Computed values

Ti3Cu4/diamond (111)
functional: r2SCAN with HSE06 band edges
remark: this method failed its lab check
electron barrier: 3.83 eV
hole barrier: 1.47 eV

cubic LaTe (100)/monoclinic Ga2Se3 (010) interface
functional: r2SCAN+rVV10
remark: this method failed a lab check: work of separation
work of separation: 1.29 J/m²